We ran r2SCAN meta-GGA on TiAl [P4/mmm] (L10 structure, in biaxial tension in (110), equal strains in the plane, free along its normal) (remark: past the first instability in r2SCAN) and found that its separation r(Ti–Ti) of the neighboring atoms pulled apart most when biaxially strained by 18% is 3.317 Å, its separation r(Ti–Ti) of the neighboring atoms pulled apart most when biaxially strained by 20% is 3.373 Å, its separation r(Ti–Ti) of the neighboring atoms pulled apart most when biaxially strained by 22% is 3.429 Å, its separation r(Ti–Ti) of the neighboring atoms pulled apart most when biaxially strained by 24% is 3.486 Å and its separation r(Ti–Ti) of the neighboring atoms pulled apart most when biaxially strained by 26% is 3.542 Å.